Computed values

As substituting for Al near the interface of Al2O3 with the cation-terminated In0.5Ga0.5As(001) surface, 3.2 Å into the amorphous Al2O3 from interface 1, the upper cation-terminated (001) face of In0.5Ga0.5As against Al2O3, at a site bonded to 4 O
functional: HSE
remark: one site in one model; one charge is only metastable; not converged with the cell's size; this method missed its lab check
transition level above valence band of amorphous Al2O3 (+1/0): 1.05 eV
transition level below conduction band of amorphous Al2O3 (+1/0): 4.39 eV

an O vacancy with added F near the interface of amorphous Al2O3 on amorphous SiO2, 5.2 Å into the amorphous Al2O3 from interface 1
functional: TASK
remark: one site in one model; a metastable level in HSE06; the same calculation in HSE06 missed its lab check
transition level above valence band of amorphous Al2O3 (0/-1): 4.21 eV

a Si vacancy near the interface of Al2O3 on Si(001), 8.6 Å into the Si from interface 2, the lower (001) face of Si against Al2O3, at a site bonded to 4 Si
functional: HSE
remark: one site in one model; a broken-symmetry spin state; this method missed its lab check
transition level above valence band of amorphous Al2O3 (0/-1): 4.09 eV
transition level below conduction band of amorphous Al2O3 (0/-1): 1.35 eV

O_i point defect near the interface of a-Al2O3 on a-InGa3Zn2O8, 2.4 Å into the amorphous Al2O3 from interface 1, bonded to 3 Al + 1 O at charge 0, bonded to 4 Al at charge -2
functional: HSE
remark: one site in one model; a metastable level; this method missed its lab check
transition level above valence band of amorphous Al2O3 (-1/-2): 1.76 eV
transition level below conduction band of amorphous Al2O3 (-1/-2): 3.67 eV